Computed values

With LDA, we obtain for BaCaAu2 (Fm-3m) a bulk modulus of 57 GPa.

With r2SCAN, we obtain for Ru₂CoAg intermetallic (P3m1) a lowest optical phonon at the zone centre (negative if imaginary) of 64.79 cm⁻¹.